Simulation summary

Calculations on H interstitial in 4:2:3 (In:Ga:Zn) amorphous In-Ga-Zn oxide (N = 168 atoms, sample 3, EF − E_CBM = 0, with respect to ½H2) with DD-PBE0 (remark: a learned potential made the glass; not checked against measurements) yield a formation energy at the most stable site (charge +1) of -0.99 eV and a formation energy at the most stable site (charge -1, counting only the hydride at -1) of -0.49 eV.
With r²SCAN, we obtain for a Zn atom (bonded to 4 O; 3.04 Å from the defect) at an O vacancy holding one H (charge +1; as H on metal; the missing O was bonded to 1 Ga and 3 Zn; nearest metals Ga at 1.8 Å, Zn at 1.9 Å, Zn at 2.4 Å, Zn at 3.0 Å and Zn at 3.2 Å) in amorphous oxide of Ga and Zn in the atomic ratio 1:2 (remark: not checked against measurements; a learned potential made the glass; without the cell's charged background, about 0.2 eV higher per unit of positive charge; with the core hole its sign may differ) an initial-state Zn 1s binding-energy shift (relative to its element's mean in the defect-free film) of 0.32 eV and an initial-state Zn 1s binding-energy shift (relative to the same atom without the defect) of 0.05 eV.
Calculations on the reaction Mo(N(CH3)2)3* → Mo(N(CH3)2)2* + N(CH3)2* on Mo(111) with RPBE//rev-vdW-DF2 (remark: the top lies below the separated reactants or products) yield an activation barrier from the adsorbed reactant of -0.01 eV.
With r²SCAN-D4//ωB97X-D3(BJ), we obtain for the dissociation of gaseous GaCl into Ga and Cl atoms (remark: not checked against measurements) a bond dissociation energy at 0 K of 4.80 eV.